Computed values

beta-As2Te3 (R-3m), Bi substituting for As, 1 in 14 by rVV10 → substitution energy -0.42 eV
CsCl-type RuSi (Pm-3m, cubic), Re(Si), 1 in 16 by optB88-vdW (remark: doubtful: it includes the strain energy of another functional's geometry) → substitution energy 3.57 eV
ZrPdAl5 (P4/mmm, tetragonal), Pt(Pd), 1 in 4 by r2SCAN → substitution energy -0.77 eV
V2GaC (P63/mmc), Bi substituting for Ga, 1 in 8 by vdW-DF2 → substitution energy 2.07 eV
Au5BiS4 (P-1, triclinic), As(S) (2-fold site), 1 in 12 by LDA (remark: doubtful: it includes the strain energy of another functional's geometry) → substitution energy 1.00 eV
CuHgF5 (P-1, triclinic), Br(F) (next to 2 Cu), 1 in 20 by SevenNet-l3i5 (machine-learned potential) → substitution energy 1.73 eV
D019 Ti3In, Bi(In), 1 in 6 by vdW-DF2 (remark: doubtful: it includes the strain energy of another functional's geometry) → substitution energy 0.34 eV
MoAl4 (Cm, monoclinic), Cu(Mo) (10-fold site), 1 in 6 by HSE06 → substitution energy 1.85 eV
LiSr3NbO6 (R-3c), Pt substituting for Li, 1 in 4 by mBEEF (remark: doubtful: it includes the strain energy of another functional's geometry) → substitution energy 4.85 eV
Co2AlSi2 (P-3m1, trigonal), Mo(Al), 1 in 6 by HSE06 → substitution energy 2.32 eV
TeO2 (Ima2, orthorhombic), S(O) (site 2 of 3), 1 in 32 by r2SCAN (remark: doubtful: it includes the strain energy of another functional's geometry) → substitution energy 2.68 eV
MgHg2Te3 (P3m1), Se substituting for Te (site 3 of 6), 1 in 18 by r2SCAN → substitution energy -0.22 eV